r2SCAN predicts that LiNd2RuO6 (space group P21/c, no. 14) (remark: 4f moments left out) has a net spin moment of 0.0 Bohr magnetons per atom. revTPSS gives Ru2B3 (space group P63/mmc, no. 194) a net spin moment of 0.0 Bohr magnetons per atom. r2SCAN gives VTlH (space group P21/m, no. 11) a net spin moment of 0.0 Bohr magnetons per atom. r2SCAN+rVV10 predicts that AuSnF3 (space group I4/mmm, no. 139) has a net spin moment of 0.0 Bohr magnetons per atom.